DFT results

Task: estimate the HISS result for the (100) facet of orthorhombic CoIn2 (Fddd) (thickness t = 6.4 Å).
Answer: total magnetic moment per atom 0.58 Bohr magnetons per atom

Q: What does DFT-PBEsol give for the V_P^0 defect (4-fold site) in tetragonal Y2Ir4CuP3 (P-4m2) (40-atom simulation cell)?
A: The density of electronic states g(E) within roughly 0.4 eV on either side of the Fermi level is 0.378 states/eV per atom.

Q: What does HSEsol give for monoclinic Cd3Hg2S3Se2 (C2)?
A: The CBM effective mass is 0.09 m0.

Task: estimate the DFT-r2SCAN result for the Zn_Au defect in rhombohedral Sc4AuCu2Ga (R-3m) (substitution level 1/4).
Answer: unit cell dimension a 4.667 Å, cell parameter along the c axis 22.88 Å, average nearest-neighbor distance at the 8-coordinate dopant site 2.846 Å and volumetric strain based on volume per atom -0.331 %

Q: What does DFT-r2SCAN give for orthorhombic Y3GaSe6 (Cmc21)?
A: The CBM effective mass is 0.70 m0.

Task: estimate the DFT-r2SCAN result for the Se_i^0 defect in orthorhombic SrCuMnSe3 (Cmcm) (36-atom simulation cell).
Answer: density of electronic states g(E) within roughly 0.4 eV on either side of the Fermi level 0.385 states/eV per atom, spin polarization around the Fermi energy 69.61 %, total spin moment ms of the cell 24.02 μB and largest local magnetic moment (spin contribution) 4.282 μB

Task: estimate the PBEsol+SOC result for the Hf_Ta defect in M'-GdTaO4 (25% Hf-doped) (remark: doubtful).
Answer: total spin moment ms of the cell 26.82 μB, largest local magnetic moment (spin contribution) 6.729 μB and max. abs. orbital moment on a single atom 0.013 μB

Q: What does DFT-PBEsol give for Li substituting for Hg (site 3 of 4) in Hg4Zn3Se2Te5 (Cm) (1 in 12)?
A: The ΔE_sub is -1.12 eV.

Task: estimate the r²SCAN+rVV10 result for FeGe2 (I4/mcm).
Answer: density of electronic states g(E) within roughly 0.4 eV on either side of the Fermi level 0.404 states/eV per atom, spin polarization around the Fermi energy -5.20 % and largest local magnetic moment (spin contribution) 1.994 μB
When it is measured, the ordered moment is 1 μB (for Fe, 4.2 K, approximate).

Q: What does MACE-MPA-0 (machine-learned potential) give for the Sc_Y^0 defect in trigonal YScPd (P31m) (27-atom host supercell, chemical potentials taken from the elemental phases)?
A: The E_f is 0.17 eV.

Q: What does SevenNet-l3i5 (machine-learned potential) give for a neutral F vacancy (next to 1 Cd) in CsK2CdF5 (Immm) (36-atom cell, from the pure elements)?
A: The E_f is 3.65 eV.

Task: estimate the DD-RSH-CAM result for the Mg_Mo defect in wolframite-type ZnMoO4 (substitution level 1/4).
Answer: calculated HOMO-LUMO gap 0.640 eV, total spin moment ms of the cell 4 μB and largest local magnetic moment (spin contribution) 0.877 μB

Q: What does OFR2 give for rhombohedral Sc3VO6 (R-3)?
A: The largest local magnetic moment (spin contribution) is 1.756 μB.

Q: What does optPBE-vdW give for the (111) facet of AuCu3-type UPb3 (Pm-3m) (thickness t = 10.9 Å) (remark: not the ground state; doubtful: the cell isn't fully relaxed)?
A: The electron work function is 3.95 eV.

Q: What does v2-sregTM give for the (11-20) facet of trigonal Ti2NbAl3 (P-3m1) (thickness t = 9.0 Å)?
A: The electron work function is 4.44 eV.

Task: estimate the SevenNet-l3i5 (machine-learned potential) result for the P_C defect (site 3 of 3) in monoclinic Ge3SiC4 (Cm) (substitution level 1/16) (remark: doubtful: it relaxed to a cell whose proportions differ from the given one's by over 8%).
Answer: ΔE_sub -0.89 eV

Q: What does DFT-HSE06 give for the V_Al^0 defect (site 1 of 4) in trigonal ScInAl2N4 (P3m1) (48-atom host supercell, chemical potentials taken from the elemental phases) (remark: doubtful: it includes the strain energy of another functional's geometry)?
A: The E_f is 9.12 eV.

Q: What does DFT (LDA) give for the V_Ru^0 defect in cubic TiRuCoGe (F-43m) (32-atom host supercell, chemical potentials taken from the elemental phases) (remark: doubtful: it includes the strain energy of another functional's geometry)?
A: The E_f is 0.68 eV.

Q: What does DFT-r2SCAN give for the (11-20) facet of trigonal CdZn2Se2Te (P3m1) (thickness t = 8.4 Å)?
A: The E_vac − E_CBM is 3.75 eV.

Q: What does DFT-HSE06 give for the (11-20) facet of hexagonal ZrCuGa (P-6m2) (thickness t = 10.4 Å)?
A: The electron work function is 4.23 eV.

Q: What does PET-OMat-S (machine-learned potential) give for the In_Cd defect (site 2 of 6) in triclinic Cd3ZnS3Te (P1) (substitution level 1/12)?
A: The ΔE_sub is 0.44 eV.

Q: What does BEEF-vdW give for orthorhombic ZrSc2Pt3Zn3 (Amm2)?
A: The density of electronic states g(E) within roughly 0.4 eV on either side of the Fermi level is 0.717 states/eV per atom and the mixing energy relative to ScPtZn and ZrPtZn in the P-62m structure is 3.124 meV per atom.

Task: estimate the DFT-HSE06 result for LiBeSb (P4/nmm).
Answer: calculated energy band gap 1.07 eV

Q: What does DFT-HSE06 give for monoclinic YLuS2Te (C2) (remark: doubtful: it includes the strain energy of another functional's geometry)?
A: The mixing energy relative to Lu2S2Te and Y2S2Te in the Immm structure is 1.129 meV per atom.

Q: What does DFT-HSE06 give for the (010) facet of monoclinic BaCuBiTe3 (P21/m) (thickness t = 13.2 Å)?
A: The ⟨dNN⟩ is 2.886 Å, the distance between the top and bottom atomic planes of the slab is 11.77 Å and the min. internuclear distance is 2.569 Å.

Task: estimate the DFT-r2SCAN result for trigonal BaSrPt (P3m1).
Answer: unit cell dimension a 4.481 Å, cell parameter along the c axis 7.333 Å, mass density 5.470 g/cm3, ⟨dNN⟩ 3.057 Å and min. internuclear distance 3.038 Å

Q: What does DFT-r2SCAN give for tetragonal Sc5InAl2 (I4/mcm)?
A: The unit cell dimension a is 7.611 Å and the cell parameter along the c axis is 12.24 Å.

Q: What does DFT-r2SCAN give for the Nb_Zr defect in tetragonal ZrTi3Au4 (P4mm) (substitution level 1/4)?
A: The ΔE_sub is 0.66 eV.

Q: What does DFT-r2SCAN give for cubic Rb2MnI6 (Fm-3m)?
A: The V/N is 40.6 A^3/atom.

Q: What does DFT-PBEsol give for Ce substituting for Y in YCoGe (P4/nmm) (1 in 8)?
A: The unit cell dimension a is 4.035 Å, the cell parameter along the c axis is 6.513 Å, the average nearest-neighbor distance at the 10-coordinate dopant site is 2.974 Å and the volumetric strain based on volume per atom is 1.126 %.

Task: estimate the DFT-r2SCAN result for monoclinic Ti4Ge2AlPb (P2/m).
Answer: unit cell dimension a 6.045 Å, lattice constant b 3.519 Å, mass density 6.267 g/cm3, ⟨dNN⟩ 2.599 Å and mean separation ⟨d⟩ between aluminum and its 6 closest neighbors 2.859 Å

Task: estimate the DFT-r2SCAN result for tetragonal ScRhIn5 (P4/mmm).
Answer: unit cell dimension a 4.570 Å and cell parameter along the c axis 7.302 Å